DFT results

1. Gd3ScO (space group Pm-3m), at 6 GPa: PBEsol+SOC (remark: not the ground state) electronic density of states near the Fermi level (within about 0.2 eV) 0.901 states/eV per atom, largest on-site spin moment 6.800 Bohr magnetons, maximum absolute m_orb over all atomic sites 0.046 Bohr magnetons